DFT results

compound	space group	functional	remark	mean electron effective mass [electron masses]
Ge1 O9 Si3 Sn1	C2	HISS	doubtful	1.47
As1 Na2 P1 Rb4	P-6m2	PBEsol	doubtful: the gap is so narrow that the bands may be inverted	0.10
Nb2 Ru3 Sn2	R3m	HSE06	-	0.28
Mg2 Pb4 Se5 Te1	P3m1	HISS	-	0.46
Bi1 O8 Sb1 Sc2	Immm	TASK	-	0.37
Cl6 Cs1 In1 Pb1	P312	AM05	-	1.31
As4 Ge1 Mg2 Si1	I-4	r2SCAN	-	0.53
Al1 Mg1 Rh1 Ti1	F-43m	PBEsol	-	1.32
Mg2Cd2HgS5	Imm2	r2SCAN	-	0.21
Ge2 S2 Sn1 Te1	P3m1	PBEsol	doubtful: it relaxed to a cell whose proportions differ from the given one's by over 8%	0.10
Bi1 O8 Sr3 V1	R3m	HISS	-	0.47
Au2 Cs3 P2 Rb1	Pm	LDA	-	0.32
Ba2 Ga1 O6 Sb1	Fm-3m	HSE06	-	0.20
Cl3 Cs2 I1 Mg1	Immm	PBEsol	-	0.38
Cd1 Mg5 S2 Se4	P1	HISS+SOC	-	0.23
Pb2 S2 Se1 Sn2 Te1	Pm	r²SCAN+rVV10	-	0.28